Simulation summary

Formula	Symmetry	Case	Method	Remark	Result
HfZrO4	Pc	Al on Hf's site next to C on O's site, an ordered alloy, in its lowest form at each charge	HSE06	not checked against measurements	relaxation volume of the defect with charge 0 4.5 Å³
amorphous TiO2 with 4.1 OH per nm²	-	reaction O-H* + Ti(NMe2)4 → O-Ti(NMe2)3* + HNMe2 (Ti(NMe2)4 = tetrakis(dimethylamido)titanium) at a full inhibitor layer of aniline (bound by aniline + OH* → C6H6N* + H2O; 2.7 per nm²), 1.46 nm² cell, gas at 10 Pa	transition-state theory on rev-vdW-DF2//r²SCAN+rVV10	not checked against measurements; a surface atom is drawn up, over an unknown barrier; one patch of a glass that a learned potential made; with estimated vibrations	Arrhenius-form activation energy for release of the gaseous product from the surface at 250 °C 0.94 eV; log10 of the desorption rate constant of the gaseous product in s⁻¹ at 250 °C 9.1
ruthenium metal	P63/mmc	Os solute atom at an Ru lattice site, coherent TB on (10-12),	r²SCAN	-	Os Bader charge, tighter site in the fault plane -0.11 e; dNN(Os), tighter site in the fault plane 2.535 Å; net atomic charge of Os from Bader analysis, far from the fault -0.12 e; Os nearest-neighbour distance far from the fault plane 2.638 Å; relaxation volume far from the fault 0.5 Å³
clean W(110) surface after addition of 4.7 Cl/nm²	-	recoil ejection of WCl from the surface, kick along the outward normal to the group WCl as a whole with ligands that it shared with its neighbours, which has 10 W-W, 1 W-Cl and 2 Cl-W bonds to the surface and whose W lies 1.83 Å below the highest atom, 0.85 nm² cell at 0 K	RPBE on r²SCAN geometries	the same calculation in r2SCAN missed its lab check on differences between elements' cohesive energies	energy required to fully detach neutral WCl without re-optimisation of either fragment 9.16 eV
CO2 on amorphous HfO2 with 6.7 OH/nm²	-	coverage 0.84 × 10¹⁴ cm⁻², molecular state	HSE06-D3//r²SCAN+rVV10	not checked against measurements; one small patch, and a learned potential made the glass; at best metastable, as a reacted form is lower in r2SCAN+rVV10	E_slab+ads − E_slab − E_ads,free -0.48 eV
Si30C10O55H30 model of organosilicate glass (SiCOH) with a methyl-to-silicon ratio of 1:3	-	one Cl2 molecule, most stable site in a single supercell, center 2.61 Å from the nearest unperturbed host atom, shortest guest–host distance d(Cl–H) = 2.73 Å	PBE0-D3(BJ) on r²SCAN+rVV10 geometries	not checked against measurements; the glass is a bond-switching model	E(host + dissolved gas) − E(host) − E(free gas) -0.46 eV
bare TiN(100) versus methylated amorphous SiO2 (a model of SiOCH), with 2.8 Si-CH3 and 1.4 OH per nm²	-	initial uptake of bis(ethylcyclopentadienyl)ruthenium after the inhibitor trimethoxy(phenyl)silane (100 Pa; a full layer wherever it stays), precursor pressure at the surface 10 Pa	transition-state theory on r²SCAN+rVV10 (no better than guessing on published processes)	this method missed its lab check on sticking probabilities; first steps on ideal surfaces, not a film's selectivity; one patch of a glass that a learned potential made; the limits are for a further step that takes 1 s or no time; the slab may have a lower form; this approach missed its lab check on selectivity; uptake on SiOCH may be too high; uptake on TiN(100) may be too low	lower limit of log10(uptake rate on TiN(100) / uptake rate on SiOCH) at 350 °C 8.9; upper estimate of the log10 relative uptake rate, TiN (100) versus SiOCH, at 350 °C 12.5
perovskite NaNbO3	-	stress-free, space group Cc, pseudocubic axes a ≤ b ≤ c, single domain at 0 K and fixed strain	r²SCAN+rVV10 with PBEsol's Born charges and ε∞	this method missed its lab check; functionals give different space groups; the cell is polar, so this may be a frozen ferroelectric's response	smallest principal component of the static permittivity tensor 34.1; middle eigenvalue of ε_static 45.1; largest principal zero-frequency dielectric constant 46.6
reaction Rh(CH2CHCHCH2)Cp(g) + 5/6 chd(g) → Rh(s) + 3/2 C6H6(g) + CpH(g) + 4/3 H2(g)	-	chd: 1,3-cyclohexadiene	optB88-vdW//rev-vdW-DF2	this method missed its lab check, putting depositions too far uphill	electronic energy change of the reaction, ΔE -0.93 eV; reaction free energy at 200 °C with each gas at 1 bar -2.40 eV; reaction free energy at 300 °C with each gas at 1 bar -2.65 eV; reaction free energy at 400 °C with each gas at 1 bar -2.90 eV
amorphous Ga-Zn-O with Ga:Zn = 1:1	-	Ga atom (neighbours O at 1.81, 1.85, 1.93 and 1.97 Å; nearest metal Ga at 3.07 Å; 2.13 Å from the defect) at an O vacancy (charge +1; the missing O was bonded to 1 Ga and 3 Zn; nearest metals Zn at 1.9 Å, Zn at 2.0 Å, Zn at 2.1 Å, Ga at 2.1 Å and Ga at 3.2 Å)	r²SCAN	not checked against measurements; a learned potential made the glass; this method's Ga and In couplings were 30 to 70% too small in two measured radicals; the isotropic part lacks core polarization; this form is never the stable one in HSE06	isotropic average Tr(A)/3 of the ⁶⁹Ga hyperfine tensor 53.0 MHz; smallest-magnitude ⁶⁹Ga A-tensor principal value 49.4 MHz; principal ⁶⁹Ga HFCC (middle in magnitude) 50.0 MHz; gallium-69 principal hyperfine parameter A of largest magnitude 59.7 MHz
2H-molybdenum diselenide	-	Sb_Mo defect	HSE06	a charge may not be stable; this method missed its lab check	charge-state transition level (2-/-) referenced to the VBM 1.40 eV; charge-state transition level (2-/-) under the CBM 0.01 eV
P21/c Hf0.5Zr0.5O2 co-doped with 3.12% Y and 3.12% Ga on the cation sublattice, charge-compensated by vacancies on 1.56% of O sites	-	stress-free, Hf15Zr15YGaO63 SQS supercell, one configuration	r²SCAN+rVV10	-	mean Born dynamical charge of Y 3.92 e; mean Born dynamical charge of Hf 5.15 e; mean Born dynamical charge of Zr 5.20 e; mean Born dynamical charge of Ga 3.58 e; mean Born dynamical charge of O -2.58 e
CHCHCHCHCH(ads) → CHCHCHCH(ads) + CH(ads) on hexagonal MoSi2(10-11) (Si termination)	-	-	rev-vdW-DF2	not checked against measurements	reaction energy with each species adsorbed separately -0.07 eV
InGaZnO4	P2/m	W on In's site, with its cations ordered, in its lowest form at each charge	HSE06	a doubtful state; not checked against measurements	min eig(Pij), elastic dipole tensor, q = +3, EF − E_VBM = 0 (positive for expansion) -5.3 eV; intermediate principal double-force moment of the defect (elastic dipole, positive = expansive), charge +3, Fermi level at the top of the valence band 6.7 eV; P1 in the +3 charge state for EF = Ev (elastic dipole principal values ordered P1 ≥ P2 ≥ P3, positive for dilatation of the crystal) 21.5 eV
alpha-aluminum trifluoride	R-3c	Sn_Al defect	DD-RSH-CAM	-	shortest Sn–F bond length, q = +1 1.91 Å; Sn off-site displacement, q = +1 0.00 Å; shortest Sn–F bond length, q = 0 2.05 Å; Sn off-site displacement, q = 0 0.01 Å; shortest Sn–F bond length, q = -1 2.18 Å; Sn off-site displacement, q = -1 0.34 Å
a single Rh adatom on Ir(100)	-	-	transition-state theory on PBEsol with r²SCAN+rVV10's prefactor	the same calculation in r2SCAN+rVV10 missed its lab check on barriers; the prefactor is assumed, and may be tenfold off	exchange rate per path with a surface atom at 25 °C 2.6e-08 s⁻¹; exchange rate per path with a surface atom at 100 °C 0.00027 s⁻¹; exchange rate per path with a surface atom at 250 °C 11 s⁻¹; exchange rate per path with a surface atom at 400 °C 3700 s⁻¹
gaseous In(MeCp)	-	name: (methylcyclopentadienyl)indium	r²SCAN-D4//ωB97X-D3(BJ)	not checked against measurements	VIE 8.01 eV
Al3Os2	I4/mmm	Al–vacancy pair on the Os sublattice	RPBE	the same calculation in r2SCAN missed its lab check on diffusion in compounds; uses lower magnetic states in which it wasn't relaxed	effective defect formation energy in the stoichiometric compound at 300 °C 2.61 eV
the aqueous cleavage of the Si-N bond of Si(NH2)2-NH in the ring Si(NH2)2NH(SiH2NH) (a cluster model of silicon nitride) by water (helped by H3PO4)	-	3 further explicit waters, etchant at 1 mol/L, a second alternative to the lowest path found, associative path	LC-ωPBE-D3(BJ)/SMD//B3LYP-D4	this method missed its lab check; ωB97M-V's Si-N barriers are far below those from measured etch rates	effective activation Gibbs energy at 25 °C (maximum rise above the lowest preceding minimum, reactants included) 34.9 kJ mol⁻¹
NH* + O* → OH* + N* on the silicon-terminated (111) surface of CoSi2	-	-	RPBE//rev-vdW-DF2	not checked against measurements; the surface itself rearranges	reaction energy with each species adsorbed separately 0.54 eV
bare RuAl(110)	-	Cl atom (bonded to P; one of 2 alike) of intact adsorbed PCl3, coverage 1.00 per nm²	PBEsol ΔSCF on r²SCAN+rVV10 geometries	its lab check passed, but had no case like this; at best metastable, as a reacted form is lower	Cl 2p3/2 core-level binding energy (CLBE, Fermi-level reference, aligned to one measured peak) 198.91 eV
a-InGaZnO (In:Ga:Zn = 5:1:3)	-	O atom (bonded to 2 In and 2 Zn at 2.06 to 2.14 Å), sample 4, generated by quenching, no defect introduced	r²SCAN with semicore states	such values missed their lab check; a learned potential made the glass	¹⁷O C_Q -1.72 MHz
otherwise H-covered Si(110)	-	band of the Si-Cl stretch of Cl bonded to Si (mixed with the motion of the slab's own bonds; one mode per cell) at the reacting site before the step Cl* + H* → HCl(g) (at two bonded surface atoms (Si-Cl and Ge-H)), 1.3 nm² cell	r²SCAN+rVV10	-	harmonic frequency 509 cm^-1; harmonic wavenumber with deuterium substituted for hydrogen 514 cm^-1
solute C at the asymmetric Σ75 (3 -4 0)/(2 -11 10) interface between two CsCl-type NiAl grains misoriented by 52.2°	-	lowest-energy structure located, 4.88 solutes per nm²	r²SCAN	the solute changed the boundary's structure; a lower structure may exist	shortest C–Ni interatomic distance 1.84 Å; average volume of the Voronoi polyhedra around the C solute atoms 9.2 Å³